First-principles data

When the magnesium–gallium neutral-atom pair in isolation (pair potential normalized to the Coulomb repulsion of the bare nuclei, lowest electronic state obtained) is calculated with scalar-relativistic r2SCAN (remark: not checked against measurements), the screening function (1.1 Å apart) is 0.00807, the screening function (1.2 Å apart) is 0.00599, the screening function (1.3 Å apart) is 0.00453, the screening function (1.4 Å apart) is 0.00346, the screening function (1.5 Å apart) is 0.00265 and the screening function (1.6 Å apart) is 0.00201.

When the surface reaction WHOCl3(ads) + H(ads) → WOCl3(ads) + H2(ads) on W(110) is calculated with rev-vdW-DF2 (remark: this method missed its lab check; the barrier may be far too high, as the path may not begin at the reactant's lowest pose; only an estimate, as no saddle converged), the activation barrier from the separately adsorbed reactants is 0.82 eV.

We ran r2SCAN+rVV10 on a gain peak (mostly the twist of NH2 bonded to Mo and Si) in the infrared difference spectrum (after less before, reacting groups only, field normal to the surface, 20 cm-1 line width) of the step Mo(CO)6 → Mo(CO)5* + CO on β-Si3N4(0001) with 6.0 NH2/nm² and 6.0 NH/nm² (computational cell 1.5 nm² in area) (remark: such values missed their lab check in r2SCAN+rVV10; the product may have lower forms) and found that its harmonic wavenumber is 1086 cm-1.

We ran r2SCAN with half a core hole on an O atom (neighbours Ga at 1.84 Å (which has 4 O), Zn at 1.94 Å (4 O), In at 2.03 Å (6 O)) in amorphous InGaZnO_x (In/Ga/Zn molar ratio 2/1/1) (defect-free quenched configuration #3, spectral broadening 1 eV, measured ZnO peak used as the energy calibration standard) (remark: such values missed their lab check; a learned potential made the glass) and found that its onset of the O K-edge absorption (where the cross-section reaches 0.25 Mb) is 532.08 eV, its centroid of the O K-edge absorption (over 528 to 548 eV) is 539.12 eV and its peak energy of the O K-edge absorption (the only peak) is 538.7 eV.

When Cl bound to the C vacancy in tantalum(IV) carbide (TaC) (No. 225) (6 Ta and 12 C around the chlorine atom) is calculated with DFT-r2SCAN, the shortest Cl-Ta distance is 2.51 Å, the shortest Cl-C distance is 3.15 Å and the distance of Cl from the nearest ideal C site (a vacated one) is 0.00 Å.

When a slab model of the orthorhombic Pbcn HfO2 (111) surface (free-standing, 5 cation layers) (indexing cell 4.9 Å × 5.7 Å × 5.2 Å, O-to-NH substitution density of 2 per 48 Å² per side) is calculated with r2SCAN+rVV10 (remark: not checked against measurements; it may have no barrier to the lower form; sensitive to the arrangement of H; only metastable), the mean bond length of O bound to 3 cations (at the face with the higher vacuum level) is 2.12 Å and the mean Bader charge of O bound to 3 cations (at the face with the higher vacuum level) is -1.35 e.

When F at the O position paired with Zr at the Si position in low quartz (silicon(IV) oxide) (charge +1, atom: O with 1 Si at 1.62 Å and 1 Zr at 1.90 Å, 1.9 Å from the defect) is calculated with DFT-r2SCAN, the Bader charge of O (ground state) is -1.40 e and the change in the Bader charge of O (from the perfect crystal) is 0.22 e.

We ran LAK on r2SCAN geometries on an O atom (bonded to 3 In at 2.06 to 2.18 Å) in amorphous In-Ga-Zn oxide (In:Ga:Zn = 5:1:3) (defect-free, quenched sample 3) (remark: such values missed their lab check; a learned potential made the glass) and found that its quadrupole coupling C_Q of ¹⁷O is 4.42 MHz.

When a Zn atom (neighbours O at 1.93, 1.96, 2.05 and 2.18 Å; nearest metal Ga at 2.78 Å; 3.12 Å from the defect) at interstitial H (charge +1; as a hydroxyl; nearest metals In at 2.6 Å, In at 2.7 Å, Ga at 3.0 Å, Ga at 3.1 Å and Zn at 3.1 Å) in underdense amorphous InGaZnO4 of density 5.24 g/cm³ is calculated with DFT-r2SCAN (remark: such values missed their lab check; a learned potential made the glass), the quadrupole coupling C_Q of ⁶⁷Zn is -29.5 MHz and the field-gradient asymmetry η is 0.48.

We ran ωB97M-V//ωB97X-D3(BJ) on Cl⁻ production by DEA to gas-phase TiCl(OH)2 with Ti(OH)2 as the neutral fragment (remark: not checked against measurements) and found that its thermochemical threshold energy at 0 K is 1.26 eV.

When the titanium–cesium neutral-atom pair in isolation (pair potential normalized to the Coulomb repulsion of the bare nuclei, lowest electronic state obtained) is calculated with scalar-relativistic r2SCAN (remark: not checked against measurements; r2SCAN's free Ti atom has a configuration that isn't the lowest in CCSD(T)), the screening function (1.6 Å apart) is 0.00174, the screening function (1.8 Å apart) is 0.000904, the screening function (2 Å apart) is 0.000443, the screening function (2.2 Å apart) is 0.000201, the screening function (2.4 Å apart) is 7.48e-05 and the screening function (2.6 Å apart) is 8.77e-07.

When gaseous SnMe2(NMe2) (name: (dimethylamido)dimethyltin) is calculated with ωB97X-D3(BJ), the Hirshfeld charge on the Sn atom is 0.38 e, the Hirshfeld charge on each methyl ligand is -0.12 e, the Hirshfeld charge on the dimethylamido ligand is -0.15 e, the Hirshfeld spin population on the Sn atom is 0.60, the Hirshfeld spin population on each methyl ligand is 0.1 and the Hirshfeld spin population on the dimethylamido ligand is 0.18.